Simulation summary

We ran HISS on Cl on O's site in amorphous InGaZnO4 (cooled at 3 K/ps) (at an O site originally bonded to Zn at 2.02 Å, In at 2.07 Å, Zn at 2.10 Å, In at 2.12 Å) (remark: a learned potential made the glass; not checked against measurements; one site in one model; includes a lasting rearrangement of the glass) and found that its incorporation energy of ½Cl2 into the O vacancy (initial charge 0, final charge +1, Fermi energy at the CBM, negative if exothermic) is -1.38 eV and its incorporation energy of ½Cl2 into the O vacancy (initial charge +2, final charge +1, Fermi energy at the CBM, negative if exothermic) is -2.48 eV. When O-site F in amorphous Ga-Zn mixed oxide ([Ga]:[Zn] = 2:1) (O site, originally CN = 3 with r(O–Ga) = 1.89, 1.93, 1.96 Å) is calculated with HSE06 (relaxed in HSE06) (remark: a learned potential made the glass; not checked against measurements; one site in one model), the incorporation energy of ½F2 into the O vacancy (initial charge 0, final charge +1, Fermi energy at the CBM, negative if exothermic) is -4.67 eV and the incorporation energy of ½F2 into the O vacancy (initial charge +2, final charge +1, Fermi energy at the CBM, negative if exothermic) is -4.35 eV. We ran r²SCAN on fluorine incorporated in place of oxygen in an amorphous oxide of In, Ga and Zn in the atomic ratio 2:1:2 (averaged across sites) (remark: a learned potential made the glass; not checked against measurements; the sites that gave a value needn't be typical) and found that its incorporation energy of ½F2 into the O vacancy (initial charge 0, final charge +1, Fermi energy at the CBM, negative if exothermic) is -4.88 eV. We ran r²SCAN on fluorine incorporated in place of oxygen in an amorphous oxide of In, Ga and Zn in the atomic ratio 3:2:1 (on O site, pre-defect bond distances 1.97 Å to Ga and 2.12/2.19/2.22 Å to In) (remark: a learned potential made the glass; not checked against measurements; one site in one model) and found that its incorporation energy of ½F2 into the O vacancy (initial charge 0, final charge +1, Fermi energy at the CBM, negative if exothermic) is -5.13 eV and its incorporation energy of ½F2 into the O vacancy (initial charge +2, final charge +1, Fermi energy at the CBM, negative if exothermic) is -4.65 eV.